{"compound": "Y2Pd2Ga", "space_group": "P4/mbm", "system": "(101) surface, 11.5 Å film", "method": "PET-OMAD-S (machine-learned potential)", "γ_surf [J/m^2]": 1.22}
{"compound": "cobalt oxide CoO", "space_group": "P6₃mc", "system": "(10-10)-oriented surface, 4.7 Å thick film", "method": "r2SCAN", "remark": "not the ground state; doubtful: it includes the strain energy of another functional's geometry", "γ_surf [J/m^2]": 0.14}
{"compound": "Ni₆SbTe₂(100) slab", "space_group": "I4mm", "system": "3.8 Å thick film", "method": "r2SCAN", "γ_surf [J/m^2]": 1.13}
{"compound": "InSn2", "space_group": "I4/mmm", "system": "(001) surface, 22.1 Å film", "method": "LDA", "remark": "doubtful: it includes the strain energy of another functional's geometry", "γ_surf [J/m^2]": 0.53}
{"compound": "ScZrPSe(11-20) slab", "space_group": "R3m", "system": "5.5 Å thick film", "method": "HSE06", "remark": "doubtful: it includes the strain energy of another functional's geometry", "γ_surf [J/m^2]": 1.32}
{"compound": "HfAsP", "space_group": "P4/nmm", "system": "(100) surface, 7.2 Å film", "method": "HISS", "remark": "doubtful: it includes the strain energy of another functional's geometry", "γ_surf [J/m^2]": 1.60}
{"compound": "CeRuSn intermetallic", "space_group": "C2/m", "system": "(001)-oriented surface, 9.6 Å thick film", "method": "PBEsol", "γ_surf [J/m^2]": 1.30}
{"compound": "Hf₆ZnSn₂ intermetallic", "space_group": "P-62m", "system": "(10-10)-oriented surface, 19.8 Å thick film", "method": "r²SCAN+SOC", "remark": "doubtful: it includes the strain energy of another functional's geometry", "γ_surf [J/m^2]": 1.94}
{"compound": "W2IrRh", "space_group": "I4/mmm", "system": "(100) surface, 7.7 Å film", "method": "HSEsol", "remark": "doubtful: it includes the strain energy of another functional's geometry", "γ_surf [J/m^2]": 3.92}
{"compound": "TlInF3", "space_group": "C2/m", "system": "(110) surface, 8.4 Å film", "method": "PET-MAD-S 1.6 (machine-learned potential)", "γ_surf [J/m^2]": 0.25}
{"compound": "RuNiCuAl2", "space_group": "I4mm", "system": "(110) surface, 4.2 Å film", "method": "HISS", "remark": "doubtful: it includes the strain energy of another functional's geometry", "γ_surf [J/m^2]": 2.16}
{"compound": "scandium platinum germanide ScPtGe", "space_group": "Pnma", "system": "(001)-oriented surface, 14.8 Å thick film", "method": "PET-OMat-S (machine-learned potential)", "γ_surf [J/m^2]": 1.51}